Computed values

gaseous CF3COMe, name: 1,1,1-trifluoroacetone; ωB97X-D3(BJ); q_Hirshfeld(CH3 group) 0.10 e; Hirshfeld charge of the least positive C atom among those carrying no H 0.12 e; Hirshfeld charge of the most positive C site with no H attached 0.21 e; Hirshfeld charge on O -0.21 e; lowest Hirshfeld partial charge on any F atom -0.08 e; maximum Hirshfeld atomic charge q_max(F) -0.06 e
gaseous SMe, name: methanethiyl radical; ωB97X-D3(BJ); q_Hirshfeld(CH3 group) 0.04 e; Hirshfeld charge on S -0.04 e; Hirshfeld spin density on the CH3 group 0.10; Hirshfeld spin population on the S atom 0.90
gaseous i-C3F7OCH3⁺, doublet, cation of: heptafluoroisopropyl methyl ether; ωB97X-D3(BJ); q_Hirshfeld(CH3 group) 0.38 e; Hirshfeld charge on O 0.04 e; Hirshfeld charge of the least positive C atom among those carrying no H 0.15 e; Hirshfeld charge of the most positive C site with no H attached 0.27 e; lowest Hirshfeld partial charge on any F atom -0.03 e; maximum Hirshfeld atomic charge q_max(F) -0.01 e